First-principles data

compound & space group & case & functional & remark & result \\
\hline
GeLuRu & No. 62 & crystal structure from r2SCAN, cell edges b, a, c in order of increasing length & r2SCAN & - & ballistic conductance per area (across the (001) plane) 0.494 ×10¹⁵ S/m²; ballistic conductance per area (across the (100) plane) 0.341 ×10¹⁵ S/m²; ballistic conductance per area (across the (010) plane) 0.635 ×10¹⁵ S/m²; ballistic conductance per area (across the (110) plane) 0.571 ×10¹⁵ S/m²; ballistic conductance per area (across the (101) plane) 0.434 ×10¹⁵ S/m²; ballistic conductance per area (across the (011) plane) 0.616 ×10¹⁵ S/m² \\
Ni$_3$Si & No. 221 & - & r²SCAN with spin–orbit coupling & not checked against measurements & ballistic conductance per area (across the (001) plane) 0.278 ×10¹⁵ S/m²; ballistic conductance per area (across the (110) plane) 0.312 ×10¹⁵ S/m²; ballistic conductance per area (across the (111) plane) 0.315 ×10¹⁵ S/m²; ballistic conductance per area (mean over all planes) 0.306 ×10¹⁵ S/m² \\
B2 RuGa & Pm-3m & - & RPBE & not checked against measurements & ballistic conductance per area (across the (001) plane) 1.22 ×10¹⁵ S/m²; ballistic conductance per area (across the (110) plane) 1.28 ×10¹⁵ S/m²; ballistic conductance per area (across the (111) plane) 1.29 ×10¹⁵ S/m²; ballistic conductance per area (mean over all planes) 1.27 ×10¹⁵ S/m² \\
pyrite-type RhSe$_2$ & No. 205 & cell and coordinates from the r²SCAN meta-GGA & LAK & - & ballistic conductance per area (across the (001) plane) 0.609 ×10¹⁵ S/m²; ballistic conductance per area (across the (110) plane) 0.629 ×10¹⁵ S/m²; ballistic conductance per area (across the (111) plane) 0.632 ×10¹⁵ S/m² \\
InLi$_2$Mg & No. 225 & - & r2SCAN & not checked against measurements & ballistic conductance per area (across the (001) plane) 0.619 ×10¹⁵ S/m²; ballistic conductance per area (across the (110) plane) 0.642 ×10¹⁵ S/m²; ballistic conductance per area (across the (111) plane) 0.665 ×10¹⁵ S/m²; ballistic conductance per area (mean over all planes) 0.644 ×10¹⁵ S/m² \\
ZrSi2 & Cmcm & - & r2SCAN & not checked against measurements & ballistic conductance per area (across the (001) plane) 0.372 ×10¹⁵ S/m²; ballistic conductance per area (across the (100) plane) 0.329 ×10¹⁵ S/m²; ballistic conductance per area (across the (010) plane) 0.208 ×10¹⁵ S/m²; ballistic conductance per area (across the (110) plane) 0.325 ×10¹⁵ S/m²; ballistic conductance per area (across the (101) plane) 0.344 ×10¹⁵ S/m²; ballistic conductance per area (across the (011) plane) 0.367 ×10¹⁵ S/m² \\
B$_2$CoMo$_2$ & No. 71 & - & r2SCAN & not checked against measurements & ballistic conductance per area (across the (001) plane) 0.582 ×10¹⁵ S/m²; ballistic conductance per area (across the (100) plane) 0.725 ×10¹⁵ S/m²; ballistic conductance per area (across the (010) plane) 0.815 ×10¹⁵ S/m²; ballistic conductance per area (across the (110) plane) 0.748 ×10¹⁵ S/m²; ballistic conductance per area (across the (101) plane) 0.708 ×10¹⁵ S/m²; ballistic conductance per area (across the (011) plane) 0.759 ×10¹⁵ S/m² \\
Ag$_2$La & No. 74 & r2SCAN-relaxed structure, a < b < c & LAK & - & ballistic conductance per area (across the (111) plane) 0.512 ×10¹⁵ S/m² \\